| crystal | space group | case | theory | m_loc (solute) [Bohr magnetons] | total magnetization change on defect formation [Bohr magnetons] |
|---|---|---|---|---|---|
| Ni | Fm-3m | W on Ni's site next to a vacancy of Ni, in the lowest form on its migration path | PBEsol | -0.2 | -5.7 |
| silver | - | Cr_Ag-V_Ag pair, in the lowest-lying minimum on its diffusion path | r²SCAN | 4.0 | 4.7 |